{"compound": "HfZrO4", "space_group": "Pc", "system": "Y on Hf's site, polar orthorhombic phase, Hf and Zr in alternate (001) planes, charge 0, spin 1/2, about C1 symmetry, nucleus: Zr with 7 O at 2.03 to 2.29 Å, 2.29 Å from the atom with the most spin", "method": "PBEsol on HSE06 geometries", "remark": "a lower, rearranged state exists; the defect's images may have set the spin's place; the isotropic part lacks core polarization", "axial ⁹¹Zr hyperfine coupling b (A∥ = a + 2b) [MHz]": -0.71}
{"compound": "monoclinic zirconia", "space_group": "P2₁/c", "system": "Rh_Zr defect, charge 0, spin 1/2, about C1 symmetry, nucleus: Zr with 7 O at 2.06 to 2.28 Å, 3.41 Å from the atom with the most spin", "method": "r²SCAN on HSE06 geometries", "remark": "hardly checked against measurements for such a metal; the isotropic part lacks core polarization; in a test radical the isotropic part was over 25% off the all-electron value", "axial ⁹¹Zr hyperfine coupling b (A∥ = a + 2b) [MHz]": -0.93}
{"compound": "o-hafnium oxide", "space_group": "Pca2₁", "system": "(Zr_Hf–Y_Hf) defect complex, charge 0, spin 1/2, about C1 symmetry, nucleus: Zr with 7 O at 2.04 to 2.25 Å, part of the defect, 4.38 Å from the atom with the most spin", "method": "hybrid DFT (HSE06)", "remark": "the electron may be partly the host's own; the isotropic part lacks core polarization", "axial ⁹¹Zr hyperfine coupling b (A∥ = a + 2b) [MHz]": -0.14}
{"compound": "ZrSiO4", "space_group": "I41/amd", "system": "Al on Si's site next to a vacancy of O, charge +2, spin 1/2, about C1 symmetry, nucleus: Zr with 8 O at 2.13 to 2.32 Å, 4.73 Å from the atom with the most spin", "method": "hybrid DFT (HSE06)", "remark": "the isotropic part lacks core polarization", "axial ⁹¹Zr hyperfine coupling b (A∥ = a + 2b) [MHz]": -0.37}